First-principles data

Q: What does DFT (PBEsol) give for Ti2GaN in R-3m (at 20 GPa)?
A: The lowest optical-branch frequency at the BZ center (negative for an imaginary mode) is 159.7 cm^-1.

Q: What does PET-OMat-S+D3(BJ) (machine-learned potential) give for ZrRhP in F-43m?
A: The lowest optical-branch frequency at the BZ center (negative for an imaginary mode) is 239.8 cm^-1, the average κ$_L$ at room temperature is 21.16 W/(m K) and the directionally averaged lattice thermal conductivity at room temperature without isotope scattering is 21.64 W/(m K).

Task: estimate the DFT (PBEsol) result for Hf2RuCu in Fm-3m (+1.6% uniaxial strain along [110]).
Answer: lowest optical-branch frequency at the BZ center (negative for an imaginary mode) 109.0 cm^-1

Task: estimate the CHGNet 0.3.0 (machine-learned potential) result for TiGaSi in Cmcm (-0.8% uniaxial strain along [010]).
Answer: lowest optical-branch frequency at the BZ center (negative for an imaginary mode) 66.93 cm^-1

Q: What does DFT (PBEsol) give for Ga$_4$N$_3$As in P3m1 (+3% uniaxial strain along [1-100])?
A: The lowest optical-branch frequency at the BZ center (negative for an imaginary mode) is 51.63 cm^-1.

Q: What does DFT (LDA) give for 2H-WSe$_2$ (+3% shear strain between [11-20] and [0001])?
A: The lowest optical-branch frequency at the BZ center (negative for an imaginary mode) is 27.75 cm^-1.

Task: estimate the DFT (r2SCAN) result for AgTi4 in I4/mmm (+1.5% shear strain between [100] and [001]).
Answer: lowest optical-branch frequency at the BZ center (negative for an imaginary mode) 98.86 cm^-1

Task: estimate the hybrid DFT (HSE06) result for Sc$_3$SiTe$_2$ in Immm.
Answer: lowest optical-branch frequency at the BZ center (negative for an imaginary mode) 74.87 cm^-1

Q: What does DFT (PBEsol) give for NiPtCl6 in R-3?
A: The lowest optical-branch frequency at the BZ center (negative for an imaginary mode) is 101.3 cm^-1.

Q: What does DFT (r2SCAN) give for D022 VNi$_3$ in I4/mmm?
A: The lowest optical-branch frequency at the BZ center (negative for an imaginary mode) is 213.8 cm^-1.

Q: What does PET-OMAD-S (machine-learned potential) give for GaAlNP in P3m1?
A: The lowest optical-branch frequency at the BZ center (negative for an imaginary mode) is 62.64 cm^-1.

Task: estimate the DFT (PBEsol) result for Ba2Al7Si in P-4m2.
Answer: lowest optical-branch frequency at the BZ center (negative for an imaginary mode) 46.87 cm^-1, phonon-induced electrical resistivity parallel to the basal plane at room temperature 19.60 micro-ohm cm, phonon contribution to the c-axis resistivity at room temperature 200.5 micro-ohm cm, electron-phonon coupling parameter 0.366 and mean free path of electrons at room temperature 8.640 nm

Q: What does r²SCAN+D3(BJ) give for BaZnOSe in P63mc?
A: The lowest optical-branch frequency at the BZ center (negative for an imaginary mode) is 48.41 cm^-1, the average high-frequency dielectric constant is 4.971, the direction-averaged n(0) is 2.230 and the optical birefringence (extraordinary minus ordinary) is -0.252.

Q: What does Stillinger-Weber (force field) give for wurtzite CdTe in P6$_3$mc?
A: The lowest optical-branch frequency at the BZ center (negative for an imaginary mode) is 47.63 cm^-1.

Task: estimate the HISS+SOC result for TaAl3 in Pm-3m.
Answer: lowest optical-branch frequency at the BZ center (negative for an imaginary mode) 205.6 cm^-1

Q: What does DFT (PBEsol) give for Mg$_2$RuH$_6$ in Fm$\bar{3}$m?
A: The lowest optical-branch frequency at the BZ center (negative for an imaginary mode) is 181.0 cm^-1, the average high-frequency dielectric constant is 5.462, the direction-averaged n(0) is 2.337 and the optical birefringence (extraordinary minus ordinary) is 0.000.

Q: What does DFT (r2SCAN) give for SrAuP in P6$_3$/mmc (on the lattice of SrAuAs)?
A: The lowest optical-branch frequency at the BZ center (negative for an imaginary mode) is 47.61 cm^-1.

Task: estimate the hybrid DFT (HSE06) result for Ac$_2$O$_3$ in P$\bar{3}$m1 (at 8 GPa).
Answer: lowest optical-branch frequency at the BZ center (negative for an imaginary mode) 88.51 cm^-1

Q: What does hybrid DFT (HSE06) give for MgNiGa in I4mm?
A: The lowest optical-branch frequency at the BZ center (negative for an imaginary mode) is 161.0 cm^-1.

Task: estimate the PET-MAD-S 1.6 (machine-learned potential) result for Mg$_2$Cd$_3$SeTe$_4$ in R3m (+1.6% biaxial strain in the (10-10) plane).
Answer: lowest optical-branch frequency at the BZ center (negative for an imaginary mode) 22.30 cm^-1

Task: estimate the DFT (PBEsol) result for rhombohedral CsGeCl$_3$.
Answer: lowest optical-branch frequency at the BZ center (negative for an imaginary mode) 44.20 cm^-1

Task: estimate the DFT (r2SCAN) result for GeSn$_4$C in Cm (at 4.5 GPa).
Answer: lowest optical-branch frequency at the BZ center (negative for an imaginary mode) 25.30 cm^-1

Task: estimate the DFT (PBEsol) result for ZrPdP in P$\bar{6}$2m.
Answer: lowest optical-branch frequency at the BZ center (negative for an imaginary mode) 115.0 cm^-1, phonon-induced electrical resistivity parallel to the basal plane at room temperature 126.0 micro-ohm cm, phonon contribution to the c-axis resistivity at room temperature 84.05 micro-ohm cm, electron-phonon coupling parameter 0.923 and mean free path of electrons at room temperature 1.797 nm

Q: What does MACE-MPA-0 (machine-learned potential) give for Sc$_2$S$_2$Te in Immm?
A: The lowest optical-branch frequency at the BZ center (negative for an imaginary mode) is 48.34 cm^-1.

Q: What does DFT (r2SCAN) give for MgCu$_2$SnTeSe$_3$ in Cm?
A: The lowest optical-branch frequency at the BZ center (negative for an imaginary mode) is 54.55 cm^-1.

Q: What does PET-OMAD-S (machine-learned potential) give for PbHg$_2$ZnS$_4$ in I$\bar{4}$2m?
A: The lowest optical-branch frequency at the BZ center (negative for an imaginary mode) is 20.39 cm^-1.

Q: What does MACE-MPA-0 (machine-learned potential) give for Cs$_2$ScO$_6$Cl in Fm$\bar{3}$m?
A: The lowest optical-branch frequency at the BZ center (negative for an imaginary mode) is -522.1 cm^-1.

Q: What does optPBE-vdW give for ScZrN2 in P4/mmm (-0.5% uniaxial strain along [110])?
A: The lowest optical-branch frequency at the BZ center (negative for an imaginary mode) is 235.7 cm^-1.

Q: What does PET-OMat-S (machine-learned potential) give for TaNi$_6$Sn in P4/mmm (+1% biaxial strain in the (110) plane)?
A: The lowest optical-branch frequency at the BZ center (negative for an imaginary mode) is 106.2 cm^-1.

Task: estimate the DFT (PBEsol) result for SrCd$_2$O$_3$ in Cmmm.
Answer: lowest optical-branch frequency at the BZ center (negative for an imaginary mode) -162.4 cm^-1

Q: What does DFT (r2SCAN) give for InGa$_3$SbAs$_3$ in Pm?
A: The lowest optical-branch frequency at the BZ center (negative for an imaginary mode) is 45.97 cm^-1.

Task: estimate the r²SCAN+D3(BJ)-ATM result for BaSrLa$_4$Cd$_2$O$_{10}$ in I422 (on the lattice of BaSrLa4Zn2O10).
Answer: lowest optical-branch frequency at the BZ center (negative for an imaginary mode) 34.66 cm^-1, average high-frequency dielectric constant 4.582, direction-averaged n(0) 2.140 and optical birefringence (extraordinary minus ordinary) -0.028